Calculated properties

## Al1 Ca3 N3 (P2₁/c)
HSE06 results
calculated least direct gap: 3.84 eV

## O4 Sc2 Sr1 (Fd3̄m)
HSE06 results
calculated least direct gap: 5.73 eV

## BaMg2Al2TiSi2O12 (C2)
r2SCAN results
calculated least direct gap: 4.76 eV

## O2 Se1 (P2₁2₁2₁)
r2SCAN+rVV10 results
calculated least direct gap: 3.54 eV

## Ca1 F6 Sn1 (P4₂/mcm)
HSE06 results
calculated least direct gap: 7.51 eV

## B1 F16 Mg6 Rb1 (P2₁/m)
HSE06 results
calculated least direct gap: 9.05 eV

## Sm2Ti2O7 (P21)
HSE06 results
remark: 4f levels left out
calculated least direct gap: 4.61 eV
experiment: Sm2Ti2O7 (Fd-3m): band gap = 3.5 eV

## Cs2BeI4 (Pnma)
HSE06 results
calculated least direct gap: 5.04 eV

## CsScRu(CN)6 (F-43m)
HSE06 results
calculated least direct gap: 4.42 eV
calculated band gap with spin-orbit coupling: 4.16 eV

## Bi1 Ge1 O6 Sb1 (P3̄1c)
HSE06 results
calculated least direct gap: 4.23 eV
calculated band gap with spin-orbit coupling: 3.21 eV
density: 7.26 g/cm³
energy above competing phases: -9 meV/atom

## Cd1 N8 Sn4 Zn3 (P1)
HSE06 results
calculated least direct gap: 1.18 eV
calculated band gap with spin-orbit coupling: 1.18 eV

## O5 Sn1 Th2 (P4/nmm)
HSE06 results
calculated least direct gap: 3.27 eV
density: 8.83 g/cm³

## Ca1 Ga1 Hf1 La1 O6 (Pc)
HSE06 results
calculated least direct gap: 6.53 eV
calculated band gap with spin-orbit coupling: 6.51 eV

## Hf1 O4 Si1 (P2₁/c)
HSE06 results
calculated least direct gap: 6.13 eV
calculated band gap with spin-orbit coupling: 6.12 eV
experiment: Hf1 O4 Si1 (amorphous): band gap = 6.0 eV

## Al2 S3 (Cc)
r2SCAN results
calculated least direct gap: 3.53 eV
experiment: Al2 S3 (α, P61): band gap = 4.1 eV (300 K)

## AuScO2 (R-3m)
HSE06 results
calculated least direct gap: 2.95 eV
calculated band gap with spin-orbit coupling: 2.70 eV

## Br1 Cu1 Hg1 Te1 (Pmma)
HSE06+D3 results
calculated least direct gap: 1.97 eV
calculated band gap with spin-orbit coupling: 1.99 eV
density: 7.01 g/cm³
energy above competing phases: 43 meV/atom

## In1 N6 Re3 (R32)
HSE06 results
calculated least direct gap: 1.14 eV
calculated band gap with spin-orbit coupling: 1.09 eV

## As3 In2 La1 Sr1 (P6₃mc)
r2SCAN+rVV10 results
calculated least direct gap: 0.45 eV

## příbramite (CuSbSe2) (Pnma)
r2SCAN results
calculated least direct gap: 0.75 eV

## Wadsley–Roth Nb₉VO₂₅
HSE06 results
calculated least direct gap: 3.72 eV
calculated band gap with spin-orbit coupling: 3.51 eV

## B2 O4 Pb1 (Pbcn)
HSE06 results
calculated least direct gap: 4.92 eV
calculated band gap with spin-orbit coupling: 4.38 eV

## Al1 Be4 Ir1 (F4̄3m)
HSE06 results
calculated least direct gap: 1.42 eV
calculated band gap with spin-orbit coupling: 1.05 eV

## Be4 Mg1 Se4 Te1 (Cc)
HSE06 results
calculated least direct gap: 4.19 eV
calculated band gap with spin-orbit coupling: 3.75 eV